DFT results

Task: estimate the HSE12+SOC result for YRu2GeSi (I4mm) (+1% biaxial strain in the (001) plane) (remark: doubtful: the average over energy may be far from the value at the Fermi level itself, and can even change the other way).
Answer: density of states N(E) averaged over approximately E<sub>F</sub> ± 0.2 eV 0.320 states/eV per atom

Task: estimate the PBEsol+SOC result for Ag2CuZn (C2/m).
Answer: density of states N(E) averaged over approximately E<sub>F</sub> ± 0.2 eV 0.263 states/eV per atom

Q: What does PBEsol give for rhombohedral Al4 In1 N2 P3 (R3m) (+2% biaxial strain in the (10-10) plane)?
A: The E<sub>strain</sub> is 7.817 meV/atom and the direction-averaged in-plane stress σ<sub>ip</sub> (positive for tension) is 3.679 GPa.

Task: estimate the rVV10 result for P2Se (P21/m) (+1.5% biaxial strain in the (001) plane) (remark: without LO-TO splitting).
Answer: highest-frequency Γ mode without LO–TO splitting 433 1/cm

Q: What does PBEsol give for hexagonal Ga2 Pd1 Ru1 Ti2 (P-6m2) (at 12 GPa)?
A: The lowest zone-center optical phonon frequency (negative if imaginary) is 20.34 1/cm.

Task: estimate the r2SCAN+D3(BJ) result for monoclinic Cd4 Hg2 S1 Se4 Te1 (Cm).
Answer: volume per atom 29.0 Å3/atom

Task: estimate the HSE06+D3(BJ) result for monoclinic Hf1 S3 Se5 Ti3 (Pm) (remark: doubtful: it includes the strain energy of another functional's geometry).
Answer: formation energy -1.44 eV atom⁻¹

Task: estimate the HSE06 result for K2CdSiS3Te (Cm).
Answer: average K-site bond length (4 nearest neighbors) 3.222 Å

Task: estimate the r2SCAN result for rhombohedral Co1 Cu3 (R-3m).
Answer: crystal density 9.014 g/cm3, average nearest-neighbour interatomic distance 2.458 Å, a 8.049 Å, lattice parameter c 2.458 Å and average Co-site bond length (8 nearest neighbors) 2.462 Å

Q: What does MACE-MPA-0 (machine-learned potential) give for RbB2NbO6 (R-3) (remark: doubtful)?
A: The formation energy is -2.62 eV atom⁻¹.

Q: What does PBEsol give for Ca4SbTe2Cl (I4/mmm)?
A: The hole effective mass (harmonic mean over directions) is 0.498 m_0, the Hill shear modulus is 23.00 GPa, the E<sub>Hill</sub> is 57.05 GPa, the elastic stiffness constant C<sub>11</sub> is 92.72 GPa and the elastic stiffness constant C<sub>12</sub> is 13.56 GPa.

Q: What does LDA give for trigonal As7 Mo4 P1 (P3m1) (remark: doubtful: it includes the strain energy of another functional's geometry)?
A: The formation energy is -0.24 eV atom⁻¹.